First-principles data

orthorhombic Zn3Sn2O7 (#36), for T = 300 K by r²SCAN -> intragrain lattice thermal conductivity along a for a grain size of 100 nm 3.0 W/m-K, intragranular κ_lat along the b axis (grain size 100 nm) 3.9 W/m-K, phonon thermal conductivity in the c direction inside one 100 nm grain 4.1 W/m-K
tetragonal potassium tetrachloropalladate (#123), for T = 300 K by r²SCAN+rVV10 -> intragrain lattice thermal conductivity along a for a grain size of 100 nm 0.83 W/m-K, intragranular κ_lat along the b axis (grain size 100 nm) 0.83 W/m-K, phonon thermal conductivity in the c direction inside one 100 nm grain 0.72 W/m-K
double perovskite LiNd2OsO6, for T = 300 K by r²SCAN -> intragrain lattice thermal conductivity along a for a grain size of 100 nm 2.6 W/m-K, intragranular κ_lat along the b axis (grain size 100 nm) 2.2 W/m-K, phonon thermal conductivity in the c direction inside one 100 nm grain 2.8 W/m-K
hexagonal RbYTe2 (#194), for T = 600 K by r²SCAN+rVV10 -> intragrain lattice thermal conductivity along a for a grain size of 100 nm 1.2 W/m-K, intragranular κ_lat along the b axis (grain size 100 nm) 1.2 W/m-K, phonon thermal conductivity in the c direction inside one 100 nm grain 0.85 W/m-K
monoclinic strontium magnesium molybdate (#14), for T = 600 K by r²SCAN -> intragrain lattice thermal conductivity along a for a grain size of 100 nm 1.7 W/m-K, intragranular κ_lat along the b axis (grain size 100 nm) 1.7 W/m-K, phonon thermal conductivity in the c direction inside one 100 nm grain 1.6 W/m-K
Sr3Fe3SbSi2O14 (P321), at 300 K by r²SCAN+U -> intragrain lattice thermal conductivity along a for a grain size of 100 nm 1.0 W/m-K, intragranular κ_lat along the b axis (grain size 100 nm) 1.0 W/m-K, phonon thermal conductivity in the c direction inside one 100 nm grain 1.6 W/m-K
LiRhS4 (P21/c), at 300 K by r²SCAN -> intragrain lattice thermal conductivity along a for a grain size of 100 nm 8.8 W/m-K, intragranular κ_lat along the b axis (grain size 100 nm) 9.0 W/m-K, phonon thermal conductivity in the c direction inside one 100 nm grain 9.3 W/m-K
La2CuN2F2 (I4/mmm), at 300 K by r²SCAN (remark: metallic, and in good metals electrons carry most of the heat; the lattice part leaves out scattering by electrons, so may be too high) -> intragrain lattice thermal conductivity along a for a grain size of 100 nm 4.9 W/m-K, intragranular κ_lat along the b axis (grain size 100 nm) 4.9 W/m-K, phonon thermal conductivity in the c direction inside one 100 nm grain 2.4 W/m-K
phase Egg (AlSiO3(OH)), for T = 300 K by r²SCAN -> intragrain lattice thermal conductivity along a for a grain size of 100 nm 9.2 W/m-K, intragranular κ_lat along the b axis (grain size 100 nm) 8.8 W/m-K, phonon thermal conductivity in the c direction inside one 100 nm grain 14 W/m-K
CuZn2(AsO4)2 (P-1), at 600 K by r²SCAN -> intragrain lattice thermal conductivity along a for a grain size of 100 nm 3.0 W/m-K, intragranular κ_lat along the b axis (grain size 100 nm) 2.4 W/m-K, phonon thermal conductivity in the c direction inside one 100 nm grain 2.0 W/m-K
perovskite gadolinium manganite, for T = 300 K by r²SCAN+U -> intragrain lattice thermal conductivity along a for a grain size of 100 nm 3.4 W/m-K, intragranular κ_lat along the b axis (grain size 100 nm) 5.0 W/m-K, phonon thermal conductivity in the c direction inside one 100 nm grain 3.7 W/m-K
MgFeRhO4 (P4122), at 600 K by r²SCAN+U -> intragrain lattice thermal conductivity along a for a grain size of 100 nm 7.3 W/m-K, intragranular κ_lat along the b axis (grain size 100 nm) 7.3 W/m-K, phonon thermal conductivity in the c direction inside one 100 nm grain 8.2 W/m-K
tetragonal YBi2O4I (#123), for T = 300 K by r²SCAN -> intragrain lattice thermal conductivity along a for a grain size of 100 nm 6.5 W/m-K, intragranular κ_lat along the b axis (grain size 100 nm) 6.5 W/m-K, phonon thermal conductivity in the c direction inside one 100 nm grain 0.83 W/m-K
orthorhombic Ca2MgAs2 (#36), for T = 300 K by r²SCAN+rVV10 -> intragrain lattice thermal conductivity along a for a grain size of 100 nm 3.0 W/m-K, intragranular κ_lat along the b axis (grain size 100 nm) 1.6 W/m-K, phonon thermal conductivity in the c direction inside one 100 nm grain 2.2 W/m-K
orthorhombic AgGaSeS (#24), for T = 300 K by r²SCAN -> intragrain lattice thermal conductivity along a for a grain size of 100 nm 0.56 W/m-K, intragranular κ_lat along the b axis (grain size 100 nm) 0.59 W/m-K, phonon thermal conductivity in the c direction inside one 100 nm grain 0.53 W/m-K
monoclinic BaZnB2O5 (#5), for T = 300 K by r²SCAN -> intragrain lattice thermal conductivity along a for a grain size of 100 nm 3.1 W/m-K, intragranular κ_lat along the b axis (grain size 100 nm) 2.0 W/m-K, phonon thermal conductivity in the c direction inside one 100 nm grain 1.5 W/m-K
BaSr4S5 (Immm), at 300 K by r²SCAN+rVV10 -> intragrain lattice thermal conductivity along a for a grain size of 100 nm 4.3 W/m-K, intragranular κ_lat along the b axis (grain size 100 nm) 4.0 W/m-K, phonon thermal conductivity in the c direction inside one 100 nm grain 2.8 W/m-K
hexagonal lanthanum oxysulfide, for T = 600 K by r²SCAN -> intragrain lattice thermal conductivity along a for a grain size of 100 nm 3.9 W/m-K, intragranular κ_lat along the b axis (grain size 100 nm) 3.9 W/m-K, phonon thermal conductivity in the c direction inside one 100 nm grain 2.5 W/m-K
orthorhombic KLi2As (#59), for T = 300 K by r²SCAN -> intragrain lattice thermal conductivity along a for a grain size of 100 nm 3.1 W/m-K, intragranular κ_lat along the b axis (grain size 100 nm) 1.8 W/m-K, phonon thermal conductivity in the c direction inside one 100 nm grain 1.1 W/m-K
tetragonal CuSbAs2 (#122), for T = 300 K by r²SCAN+rVV10 -> intragrain lattice thermal conductivity along a for a grain size of 100 nm 5.4 W/m-K, intragranular κ_lat along the b axis (grain size 100 nm) 5.4 W/m-K, phonon thermal conductivity in the c direction inside one 100 nm grain 4.8 W/m-K
RuAsTe (P21/c), at 300 K by r²SCAN -> intragrain lattice thermal conductivity along a for a grain size of 100 nm 9.6 W/m-K, intragranular κ_lat along the b axis (grain size 100 nm) 11 W/m-K, phonon thermal conductivity in the c direction inside one 100 nm grain 11 W/m-K
monoclinic Na2Pr4O2Cl9 (#11), for T = 300 K by r²SCAN -> intragrain lattice thermal conductivity along a for a grain size of 100 nm 0.48 W/m-K, intragranular κ_lat along the b axis (grain size 100 nm) 0.87 W/m-K, phonon thermal conductivity in the c direction inside one 100 nm grain 0.45 W/m-K
hexagonal KSnAs (#186), for T = 300 K by r²SCAN+rVV10 -> intragrain lattice thermal conductivity along a for a grain size of 100 nm 2.7 W/m-K, intragranular κ_lat along the b axis (grain size 100 nm) 2.7 W/m-K, phonon thermal conductivity in the c direction inside one 100 nm grain 1.6 W/m-K
monoclinic CuAlTeSe (#9), for T = 300 K by r²SCAN -> intragrain lattice thermal conductivity along a for a grain size of 100 nm 2.9 W/m-K, intragranular κ_lat along the b axis (grain size 100 nm) 2.8 W/m-K, phonon thermal conductivity in the c direction inside one 100 nm grain 3.0 W/m-K
AuOCl (R-3), at 600 K by r²SCAN -> intragrain lattice thermal conductivity along a for a grain size of 100 nm 1.2 W/m-K, intragranular κ_lat along the b axis (grain size 100 nm) 1.2 W/m-K, phonon thermal conductivity in the c direction inside one 100 nm grain 1.2 W/m-K
trigonal SrMg2N2 (#164), for T = 300 K by r²SCAN -> intragrain lattice thermal conductivity along a for a grain size of 100 nm 7.6 W/m-K, intragranular κ_lat along the b axis (grain size 100 nm) 7.6 W/m-K, phonon thermal conductivity in the c direction inside one 100 nm grain 4.3 W/m-K
rhombohedral InZr3F15 (#167), for T = 300 K by r²SCAN -> intragrain lattice thermal conductivity along a for a grain size of 100 nm 2.2 W/m-K, intragranular κ_lat along the b axis (grain size 100 nm) 2.2 W/m-K, phonon thermal conductivity in the c direction inside one 100 nm grain 3.0 W/m-K
triclinic Ca2LaRuO6 (#2), for T = 600 K by r²SCAN -> intragrain lattice thermal conductivity along a for a grain size of 100 nm 1.4 W/m-K, intragranular κ_lat along the b axis (grain size 100 nm) 1.4 W/m-K, phonon thermal conductivity in the c direction inside one 100 nm grain 1.6 W/m-K
ZnTiN2 (I-42d), at 600 K by r²SCAN -> intragrain lattice thermal conductivity along a for a grain size of 100 nm 6.8 W/m-K, intragranular κ_lat along the b axis (grain size 100 nm) 6.8 W/m-K, phonon thermal conductivity in the c direction inside one 100 nm grain 7.8 W/m-K
Lu3BiO3 (C2/m), at 300 K by r²SCAN -> intragrain lattice thermal conductivity along a for a grain size of 100 nm 0.96 W/m-K, intragranular κ_lat along the b axis (grain size 100 nm) 1.5 W/m-K, phonon thermal conductivity in the c direction inside one 100 nm grain 0.87 W/m-K
Gd2Si2O7 (P41212), at 600 K by r²SCAN -> intragrain lattice thermal conductivity along a for a grain size of 100 nm 1.9 W/m-K, intragranular κ_lat along the b axis (grain size 100 nm) 1.9 W/m-K, phonon thermal conductivity in the c direction inside one 100 nm grain 2.2 W/m-K
orthorhombic Al2Se2S (#44), for T = 600 K by r²SCAN+rVV10 -> intragrain lattice thermal conductivity along a for a grain size of 100 nm 6.3 W/m-K, intragranular κ_lat along the b axis (grain size 100 nm) 3.2 W/m-K, phonon thermal conductivity in the c direction inside one 100 nm grain 2.8 W/m-K